Calculated properties

zinc-blende gallium phosphide
functional: r2SCAN+D4
density: 4.18 g/cm³
energy above competing phases: -446 meV/atom
experiment: density = 4130 kg/m³ (cubic -43m)

tin disulfide (Ibam, orthorhombic)
functional: r2SCAN+rVV10
density: 3.49 g/cm³
energy above competing phases: 157 meV/atom
cohesive energy: 3.57 eV/atom
experiment: SnS2 (P-3m1): cohesive energy = 3.49 eV per atom (heats of formation); SnS2 (berndtite, P-3m1): density = 4.5 g/cm³ (synthetic)

SnBrF (Ama2)
functional: DFT-r2SCAN
density: 4.36 g/cm³
energy above competing phases: 41 meV/atom
cohesive energy: 3.42 eV/atom

BaTl$_4$Cl$_6$ (P4/mmm, tetragonal)
functional: r2SCAN+rVV10
density: 6.11 g/cm³
energy above competing phases: 30 meV/atom
cohesive energy: 3.45 eV/atom

BiBF$_6$ (Cm, monoclinic)
functional: r2SCAN+rVV10
density: 4.98 g/cm³
energy above competing phases: 45 meV/atom
cohesive energy: 4.59 eV/atom

PbGeS3 (P21/c)
functional: DFT-r2SCAN
density: 4.59 g/cm³
energy above competing phases: 15 meV/atom
cohesive energy: 3.64 eV/atom
experiment: density = 5.05 g/cm³ (monoclinic)

TmAgS2 (Pmma)
functional: r2SCAN+rVV10
density: 5.93 g/cm³

Co$_2$YB$_2$C (I4/mmm, tetragonal)
functional: DFT-r2SCAN
density: 6.20 g/cm³
energy above competing phases: 30 meV/atom
cohesive energy: 6.02 eV/atom
states at Fermi level: 0.40 per eV per atom

skutterudite cobalt triarsenide (Im-3, cubic)
functional: DFT-r2SCAN
density: 6.83 g/cm³
energy above competing phases: -77 meV/atom
cohesive energy: 3.62 eV/atom
experiment: density = 6.5 g/cm³ (skutterudite, natural mineral)

Ni5Be4Si3 (R-3m)
functional: DFT-PBEsol
density: 5.48 g/cm³
states at Fermi level: 0.26 per eV per atom

NaHoGa4 (P-6m2)
functional: DFT-r2SCAN
density: 6.65 g/cm³
energy above competing phases: -13 meV/atom
states at Fermi level: 0.09 per eV per atom

ordered LuOI$_{0.5}$Cl$_{0.5}$ (P4mm, tetragonal)
functional: rev-vdW-DF2
density: 7.50 g/cm³
energy above competing phases: 46 meV/atom

Rh$_6$CaSi$_4$ (P-6m2, hexagonal)
functional: DFT-r2SCAN
density: 8.08 g/cm³
cohesive energy: 5.81 eV/atom
states at Fermi level: 0.317 per eV per atom

lithium thiocyanate (Pnma, orthorhombic)
functional: DFT-r2SCAN
density: 1.79 g/cm³
energy above competing phases: 122 meV/atom
cohesive energy: 4.68 eV/atom

Ti(SCN)2Cl2 (P-1)
functional: r2SCAN+D4
density: 1.98 g/cm³
energy above competing phases: 197 meV/atom

KTa2S4 (Pmm2)
functional: DFT-r2SCAN
density: 5.59 g/cm³
cohesive energy: 5.48 eV/atom
states at Fermi level: 0.31 per eV per atom